DFT results

We ran PBEsol on the Li2TiN2(11-20) surface in P-3m1, trigonal (7.6 Å thick) and found that its surface energy is 1.85 J/m².